DFT results

Task: estimate the B3LYP result for K2FeGe3Se8 [P21] (remark: it relaxed far from the starting structure).
Answer: magnetic moment per atom 0.00 Bohr magnetons per atom

Q: What does rVV10 give for GdPdBi [F-43m] (remark: in its own antiferromagnetic order)?
A: The magnetic moment per atom is 0.00 Bohr magnetons per atom.